{"compound": "4H-carborundum", "space_group": "P63mc", "system": "titanium–magnesium complex (TiSi–MgSi), 4H polytype, charge -1, C1 symmetry, local vibrational mode: the 2nd highest of 4, mostly of atoms other than the defect's Mg, in a phonon gap", "method": "DFT (r2SCAN)", "remark": "its lab check passed, but had no case like this", "isotope shift of the harmonic wavenumber (²⁶Mg in place of ²⁴Mg at the defect's Mg) [cm-1]": -1.7, "isotope shift of the harmonic wavenumber (¹³C in place of ¹²C at a C 2.07 Å from the defect's Mg) [cm-1]": -16.0}